r2SCAN-D4//ωB97X-D3(BJ) gives gaseous AsCl2Br (name: bromodichloroarsine) (remark: not checked against measurements) an IE_ad of 9.97 eV, an E(neutral) − E(anion) with both at the neutral equilibrium geometry of 0.45 eV, an AEA of 1.97 eV and an anion vertical detachment energy of 3.68 eV. LDA on r2SCAN+rVV10 geometries predicts that a vacuum-separated ZrO₂ (-111) slab containing 6 cation layers and constructed from the monoclinic structure (space group P21/c) (bare, doped with 1 Al for Zr and 1 interstitial H per 44 Å² cell, dopants in the second cation layer) (remark: not checked against measurements) has an energy of solution of aluminum from corundum and H₂O, forming monoclinic ZrO₂ of 0.774 eV per Al and a change in vacuum-level offset upon doping (face nearer the dopants minus far face) of 0.16 eV.